With PET-OMat-S (machine-learned potential), we obtain for a substitutional silicon impurity at the titanium site in Ti₃Ni₄ (R3̄) (1 in every 12 substituted) a substitution energy of -0.43 eV.
With r2SCAN+D3(BJ), we obtain for Zn2Ga4Se5S3 (Pm) (remark: doubtful: it includes the strain energy of another functional's geometry) an energy of mixing from ZnGa2Se4 and ZnGa2S4 in the R3m structure of 3.562 meV/atom.
Calculations on Ti₄Ir₃ (P6₃/m) with GGA-PBEsol yield a calculated band gap of 0.00 eV.
With r²SCAN, we obtain for P substituting for O (site 1 of 2) in Mg2ScNbO6 (R3) (1 in 24) a net spin moment of the cell of 1 μB and a largest spin moment on one atom of 0.438 μB.